Calculated properties

Q: What does SevenNet-l3i5 (machine-learned potential) give for a neutral missing O atom in orthorhombic Rb7Au5O2 (space group Immm, orthorhombic) (28-atom cell, from the pure elements) (remark: doubtful: a label or description may not fit the structure that was computed)?
A: The defect formation energy is 2.93 eV.

Q: What does PET-OMat-S (machine-learned potential) give for a neutral missing N atom in cubic AlB3N4 (space group P-43m, cubic) (64-atom cell, from the pure elements)?
A: The defect formation energy is 3.33 eV.

Task: estimate the r2SCAN+rVV10 result for a neutral N interstitial in tetragonal Ti2CrCN2 (space group I4mm, tetragonal) (30-atom cell, from the pure elements) (remark: not the ground state; doubtful: it includes the strain energy of another functional's geometry).
Answer: defect formation energy 3.25 eV

Q: What does r²SCAN give for a neutral Ni vacancy (site 1 of 3) in Ni7Sn (space group P-6m2) (24-atom cell, Ni-rich)?
A: The defect formation energy is 1.57 eV.

Task: estimate the MS0 result for a neutral missing Pt atom (8-fold site) in tetragonal Nb4Pt5Sn5 (space group I-4, tetragonal) (28-atom cell, from the pure elements) (remark: doubtful: it includes the strain energy of another functional's geometry).
Answer: defect formation energy 4.69 eV

Task: estimate the r2SCAN+D4 result for neutral Cu at an interstitial site in trigonal InGa5Al2N8 (space group P3m1, trigonal) (48-atom cell, from the pure elements) (remark: doubtful).
Answer: defect formation energy 4.44 eV

Q: What does PBEsol give for a neutral H interstitial in TiTaRuAl5 (space group P4/mmm) (32-atom cell, from the pure elements)?
A: The defect formation energy is 0.08 eV.

Q: What does LDA give for a neutral Au-on-In antisite in trigonal YAuIn (space group P31m, trigonal) (27-atom cell, from the pure elements) (remark: doubtful: it includes the strain energy of another functional's geometry)?
A: The defect formation energy is 0.15 eV.

Q: What does LDA give for a neutral missing W atom (next to 2 Mo and 6 W) in cubic W7Mo (space group Im-3m, cubic) (32-atom cell, Mo-rich) (remark: doubtful: it includes the strain energy of another functional's geometry)?
A: The defect formation energy is 3.77 eV.

Task: estimate the r²SCAN result for a neutral missing Y atom in tetragonal YRh4Si2 (space group P42/mnm, tetragonal) (28-atom cell, from the pure elements).
Answer: defect formation energy 4.84 eV

Task: estimate the rev-vdW-DF2 result for a neutral missing Se atom in orthorhombic TiMo3S6Se2 (space group Pmm2, orthorhombic) (48-atom cell, from the pure elements) (remark: doubtful: it includes the strain energy of another functional's geometry).
Answer: defect formation energy 2.85 eV

Q: What does HSE06 give for a neutral missing Al atom (next to 10 Al and 2 Ni) in tetragonal NiAl8 (space group I4/mmm, tetragonal) (27-atom cell, Ni-rich) (remark: doubtful: it includes the strain energy of another functional's geometry)?
A: The defect formation energy is 0.48 eV.